## (010) monoclinic Ba2BiSbO6 surface, 6.0 Å thick film
HISS results
valence band maximum below the vacuum level: 6.66 eV

## In4PAs3 in Pm, No. 6, neutral P_{As} defect (site 3 of 3), 32-atom host supercell, chemical potentials taken from the elemental phases
PET-OMat-S (machine-learned potential) results
formation energy E_f: 0.02 eV

## Pb3SnS2Se2 in P-1, No. 2, Bi_{Pb} defect (next to 4 S and 2 Se), substitution level 1/12
LAK results
calculated widest band gap in the vicinity of the Fermi level: 0.547 eV
calculated HOMO-LUMO gap: 0.000 eV

## (11-20) BaRu2O6 surface in P-31m, No. 162, 5.3 Å thick film
GGA-PBEsol results
surface energy γ: 0.63 J/m^2

## (100) Ca2Zr3O8 surface in C2/m, No. 12, 15.7 Å thick film
SevenNet-l3i5 (machine-learned potential) results
surface energy γ: 0.64 J/m^2

## RbK2ReO4 in I-4, No. 82
MACE-MPA-0 (machine-learned potential) results
mean atomic volume: 20.3 Å³/atom

## CoMn in Pm-3m, No. 221
r²SCAN results
electronic DOS in a window of about ±0.4 eV centered on the Fermi energy: 0.759 states/eV per atom
spin polarisation near the Fermi level: 69.74 %
maximum local spin moment: 3.092 μB

## Ca2Ga3Al, (010) slab, film thickness ~9 Å, plane indexed on the ordered lattice, In replacing the outermost Al atoms
r2SCAN-L results
E_vac − EF: 3.75 eV

## PtAu5Zn2 in R-3m, No. 166, well-separated dopants
HSE results
remark: doubtful: it includes the strain energy of another functional's geometry
pair interaction energy (negative = attractive): -0.233 eV

## SrSO2 in Aea2, No. 41
LAK results
hole effective mass (harmonic mean over directions): 1.694 m_e

## (001) orthorhombic perovskite yttrium scandate surface, 8.1 Å thick film
r²SCAN results
valence band maximum below the vacuum level: 6.08 eV

## Zr3InB in Pm-3m
OFR2 results
remark: doubtful: it includes the strain energy of another functional's geometry
heat of formation: -0.47 eV per atom

## Ga4SeS3 in C2/m, No. 12, 2D sheet, 2-layer stack
r2SCAN+D3(BJ) results
valence band maximum below the vacuum level: 5.98 eV

## Sc6FeTe2 in P-62m, No. 189, Mn_{Fe} defect, 25% Mn-doped
GGA-PBEsol results
electronic DOS in a window of about ±0.4 eV centered on the Fermi energy: 0.998 states/eV per atom

## LiScTi2O6 in R3, Bi substituting for Ti (6-fold site), 1 in 8
r2SCAN+D3(BJ) results
substitutional energy: 7.91 eV

## (10-10) ZrPtSi surface in P63mc, No. 186, 3.6 Å thick film
HSE12s results
calculated band gap: 0.00 eV